## reaction Mo(CH2CHCH2)Cp(CO)2* → Mo(CH2CCH2)Cp(CO)2* + H* on Mo(321) precovered with 1.8 CH2CHCH2 per nm², 1.67 nm² cell
rev-vdW-DF2 results
remark: the layer rearranges into a higher form than its reference, and a lower one may exist; the search may have missed a lower arrangement of the layer
C–H distance in the transition state, breaking bond: 1.70 Å
magnitude of the imaginary vibrational wavenumber at the saddle point, slab kept rigid: 1024 cm⁻¹
q_ads(TS), net Bader charge: -3.51 e
ZPE difference between transition state and initial state: -0.15 eV

## the reaction CHCHCCHO* + O* → CHCHCCO* + OH* on Ir(100)
rev-vdW-DF2 results
C–H distance in the transition state, breaking bond: 1.37 Å
H–O distance in the transition state, forming bond: 1.17 Å
magnitude of the imaginary vibrational wavenumber at the saddle point, slab kept rigid: 1057 cm⁻¹
q_ads(TS), net Bader charge: -0.95 e
ZPE difference between transition state and initial state: -0.18 eV

## Rh(acac)3* ⟶ Rh(CH₃C(O)CHC(CH₂)O)(acac)2* + H* over Rh(111) at a precoverage of 11.4 Al nm⁻², 1.57 nm² cell, acac: acetylacetonate
rev-vdW-DF2 results
remark: the layer has a lower arrangement that the search missed; the surface itself rearranges; the search may have missed a lower arrangement of the layer
C–H distance in the transition state, breaking bond: 1.59 Å
magnitude of the imaginary vibrational wavenumber at the saddle point, slab kept rigid: 961 cm⁻¹
q_ads(TS), net Bader charge: -4.29 e
ZPE difference between transition state and initial state: -0.19 eV

## decomposition of surface-bound Pt(CH₂CHCH₂)₂ to surface-bound Pt(CH₂CHCH₂)(CH₂CHCH) and hydrogen adatom on Pt(111)
rev-vdW-DF2 results
C–H distance in the transition state, breaking bond: 1.50 Å
magnitude of the imaginary vibrational wavenumber at the saddle point, slab kept rigid: 752 cm⁻¹
q_ads(TS), net Bader charge: 0.25 e
ZPE difference between transition state and initial state: -0.14 eV

## bond-breaking step that turns adsorbed Ru(C₂H₅)Cl₃ into adsorbed Ru(C₂H₄)Cl₃ plus hydrogen adatom on Al/Ru-terminated RuAl(110)
rev-vdW-DF2 results
C–H distance in the transition state, breaking bond: 1.57 Å
magnitude of the imaginary vibrational wavenumber at the saddle point, slab kept rigid: 799 cm⁻¹
q_ads(TS), net Bader charge: -1.94 e
ZPE difference between transition state and initial state: -0.18 eV

## loss of one H atom from adsorbed HCOOH to the Ru(0001) surface, leaving COOH* and H*, at an oxygen precoverage of 9.8 atoms per nm², 1.02 nm² cell
rev-vdW-DF2 results
remark: the barrier may be too high, as the path starts above the reactants' lowest state
C–H distance in the transition state, breaking bond: 1.21 Å
magnitude of the imaginary vibrational wavenumber at the saddle point, slab kept rigid: 35 cm⁻¹
q_ads(TS), net Bader charge: -0.14 e
ZPE difference between transition state and initial state: -0.08 eV